Simulation summary

| compound | symmetry | method | modulus of the titanium nuclear quadrupole coupling e²Qq/h [MHz] | highest ν$_{NQR}$(Ti) [MHz] | electric field gradient V$_{zz}$ at S [×10²¹ V/m²] | S quadrupolar asymmetry parameter η$_{Q}$ | modulus of the sulfur nuclear quadrupole coupling e²Qq/h [MHz] | highest ν$_{NQR}$(S) [MHz] |
|---|---|---|---|---|---|---|---|---|
| Cs2HgTiS4 | Fddd | r2SCAN+rVV10 | 12.3 | 2.56 | 9.16 | 0.18 | 15.4 | 7.73 |